{"compound": "Al1 As16 Be8 Sn7(102) slab", "space_group": "I-4, tetragonal", "method": "r2SCAN meta-GGA", "E_surf [J m⁻²]": 0.81}
{"compound": "Ag8Hg16AuIn7Se32", "space_group": "P1", "method": "r²SCAN+rVV10", "formation energy [eV per atom]": -0.31}
{"compound": "Ge3 Ta4 V1(112) slab", "space_group": "I4/mcm, tetragonal", "method": "r2SCAN meta-GGA", "workfunction [eV]": 4.10}
{"compound": "Zn2VN3", "space_group": "Cmc21", "method": "the study of doping limits (r²SCAN, against HSE06's band edges)", "n-type doping limit below the CBM [eV]": -0.443, "p-type doping limit above the VBM [eV]": 1.07}